Calculated properties

## triclinic BaLa<sub>2</sub>Ga<sub>2</sub>As<sub>4</sub> in P-1
r2SCAN results
net magnetic moment: 0.00 μB/atom

## monoclinic RhVS<sub>3</sub> in P2<sub>1</sub>/c
r²SCAN+rVV10 results
net magnetic moment: 0.00 μB/atom

## orthorhombic Fe<sub>2</sub>Rh<sub>2</sub>H in Cmce
r2SCAN results
net magnetic moment: 1.61 μB/atom

## triclinic Rh<sub>2</sub>WO<sub>7</sub> in P-1
r²SCAN+rVV10 results
remark: the magnetic order is undecided
net magnetic moment: 0.00 μB/atom